First-principles data

formula  method  remark  static dielectric constant
amorphous B47Al33Si20 oxynitride with 45% N  DFT-r2SCAN  a learned potential made the glass  6.35
amorphous 71.6HfO₂–23.2TiO₂–5.3Sc₂O₃ (mol%)  DFT-r2SCAN  a learned potential made the glass  23.2
amorphous Si₀.₇₃Al₀.₂₇O₀.₆₉₃N₀.₇₈₁  DFT-r2SCAN  a learned potential made the glass  7.40
amorphous 58.2SiO₂–20.1MgO–15.9ZrO₂–5.8Al₂O₃ (mol%)  DFT-r2SCAN  a learned potential made the glass  7.61
amorphous Y₀.₉₂Si₀.₀₈O₁.₂₇₈N₀.₁₇₄  DFT-r2SCAN  a learned potential made the glass  18.6
amorphous 53Nb₂O₅–47Ta₂O₅ (mol%)  DFT-r2SCAN  a learned potential made the glass  21.8
amorphous Hf64Y36 oxynitride with 18% N  DFT-r2SCAN  a learned potential made the glass  20.6
amorphous 59.5In₂O₃–27.6SnO₂–12.9Ga₂O₃ (mol%)  DFT-r2SCAN  a learned potential made the glass  16.4